Simulation summary

r2SCAN predicts that MgCu2Al [Fm-3m, #225] has a bulk elastic modulus of 107 GPa.